Cs2Fe2O3Se [R32] (transition: Néel) was studied in PBE+U linear response, mean field, where its molecular-field Néel point from a linear-response calculation equals 1457 K.

Within r2SCAN+rVV10, RbNaPtS2 [Cmc21] is found to have a ρ of 5.23 g/cm^3, an energy above the convex hull of competing phases of 35 meV per atom and a cohesive energy of 3.87 eV per atom.

Within r2SCAN+rVV10, CaPbP2Se6 [Pc] is found to have an average volume per atom of 25.4 Å^3/atom.

HfNI [R-3m] was studied in r2SCAN+D3, where its average volume per atom equals 20.6 Å^3/atom.